Simulation summary

Within r2SCAN+rVV10, the reaction Si-O + H2S → Si-SH + H-O of one molecule with one Si-O bond in hybrid organosilica glass (SiCOH) with CH2 substituted for one in four bridging oxygens (simulation cell Si32C16O48H32) (one site picked for a low-lying product, d(Si–O) = 1.62 Å, ∠Si–O–Si = 131°, attacked Si bound to 4 O, leaving O to 2 Si) (remark: the glass is a bond-switching model) is found to have a ZPE correction to the energy of the unreacted molecule next to the bond (relative to the free gas and bare glass) of 0.05 eV, a ZPE correction to the TS energy (relative to the gas-phase molecule and the empty glass) of 0.09 eV and a ZPE correction to the reaction energy (from the gas-phase molecule and pristine glass) of 0.13 eV. The reaction Se-Se + CH3OH → Se-OCH3 + H-Se of one molecule with one Se-Se bond in amorphous GeSe2 (at one 2.34 Å bond picked as typical, with the attacked Se bonded to 1 Se and 1 Ge, and the leaving Se to 1 Se and 1 Ge at an angle of 98° to the bond) was studied in r2SCAN+rVV10 (remark: a learned potential made the glass; counted from a lower form of the glass), where its ZPE correction to the energy of the unreacted molecule next to the bond (relative to the free gas and bare glass) equals 0.04 eV and its ZPE correction to the reaction energy (from the gas-phase molecule and pristine glass) equals -0.06 eV. Within r2SCAN+rVV10, the reaction Si-Si + H2 → Si-H + H-Si of one molecule with one Si-Si bond in non-crystalline SiOₓ of composition x = 1.5 (Si44O66 cell) (for cleavage of one 2.36 Å bond chosen for its low TS energy, with attack on Si bound to 2 O and 2 Si, the leaving-group Si joined to 2 O and 2 Si at 97°, 115° and 117° to the cleaved bond) (remark: the glass is a bond-switching model) is found to have a ZPE correction to the energy of the unreacted molecule next to the bond (relative to the free gas and bare glass) of 0.14 eV and a ZPE correction to the reaction energy (from the gas-phase molecule and pristine glass) of 0.21 eV. Within r2SCAN+rVV10, the reaction Si-Si + HBr → Si-Br + H-Si of one molecule with one Si-Si bond in a-SiC:H (42 at.% H, Si40C44H60) (at a representative 2.31 Å Si–Si bond, attacked Si coordinated by 1 H, 2 C and 1 Si, leaving Si by 2 C and 2 Si at 103°, 113° and 114° to the bond) (remark: the glass is a bond-switching model) is found to have a ZPE correction to the energy of the unreacted molecule next to the bond (relative to the free gas and bare glass) of 0.05 eV and a ZPE correction to the reaction energy (from the gas-phase molecule and pristine glass) of 0.10 eV. Within r2SCAN+rVV10, the reaction Nb-O + H2S → Nb-SH + H-O of one molecule with one Nb-O bond in amorphous Nb2O5 (at one 1.83 Å bond picked for a low product, with the attacked Nb bonded to 5 O, and the leaving O to 2 Nb at an angle of 109° to the bond) (remark: a learned potential made the glass) is found to have a ZPE correction to the energy of the unreacted molecule next to the bond (relative to the free gas and bare glass) of 0.11 eV.